Calculated properties

We ran r2SCAN+rVV10 on the reaction O-GeCl3* + Sb(SiMe3)3 → O-GeCl2(Sb(SiMe3)2)* + SiMe3Cl (ligand swap with a co-reactant; following O-H* + GeCl4 → O-GeCl3* + HCl; the grafted Ge is bonded to one O of the surface) on α-cristobalite SiO2(101) with 4.9 single Si-OH groups per nm² (surface supercell of 1.63 nm²) and found that its ZPE shift of the forward reaction barrier, from the adsorbed state is -0.01 eV, its ZPE correction to the apparent activation barrier, measured from the separated reactants is -0.01 eV and its zero-point energy correction to the reaction energy from the separated reactants to the separated products is 0.00 eV.